{"compound": "CH₂-bridged OSG (SiCOH) with CH₂ at 25% of the bridging sites (modeled as Si₃₂C₁₆O₄₈H₃₂)", "system": "one Ar atom, at one cell's bottleneck, centred 1.65 Å from the nearest atom of the undisturbed glass, closest contact Ar to H 2.33 Å", "method": "transition-state theory on r2SCAN+rVV10", "remark": "not checked against measurements; the glass is a bond-switching model; may hold only below about 10^5 Pa; uncertain by an order of magnitude or more; a real film may be far more permeable", "decadic logarithm of the gas permeability coefficient in mol·m⁻¹·s⁻¹·Pa⁻¹ for that cell at infinite dilution and 25 °C": -19.4}